Simulation summary

IrGaS (Pmn21) by PET-OMat-S (machine-learned potential) -> ΔHf -0.4 eV/atom
CaIn2PbCl6 (R3) by PET-MAD-S 1.6 (machine-learned potential) -> ΔHf -1.6 eV/atom
hexagonal ZrNbAl4 (#191) by GGA-PBEsol -> ΔHf -0.3 eV/atom
tetragonal Cu3Ni (#139) by WC -> ΔHf 0.0 eV/atom
tetragonal Ta3Sc2Zn (#123) by PET-OMat-S (machine-learned potential) -> ΔHf 0.2 eV/atom
Be2Cd2S3Te (R3m) by vdW-DF3-opt2 -> ΔHf -0.7 eV/atom
CdHg2ZnS4 (I-42m) by WC (remark: doubtful: it includes the strain energy of another functional's geometry) -> ΔHf -0.5 eV/atom
monoclinic LiAgAsCl6 (#5) by r2SCAN+SOC -> ΔHf -1.0 eV/atom